DFT results

Calculations on a neutral Pt-on-Ge antisite (PtGe) (7-fold site) in PdNi₅PtGe₄ (P3m1) (33-atom host supercell, chemical potentials taken from the elemental phases) with r²SCAN+rVV10 yield a formation energy of 1.32 eV. Calculations on the (0 1 0) facet of Ru₅Rh (Cm) (d_slab = 8.1 Å) with r2SCAN yield a work function φ of 4.40 eV. Calculations on Ca₄Mg (P4̄2₁c) with SevenNet-l3i5 (machine-learned potential) (remark: without LO-TO splitting) yield a top zone-centre optical mode of 209 cm⁻¹. With r²SCAN+D3(BJ), we obtain for the (101̄0) facet of Ti₂V₄W₃ (P3̄m1) (d_slab = 11.3 Å) (remark: doubtful: it includes the strain energy of another functional's geometry) an E_surf of 3.54 J/m^2.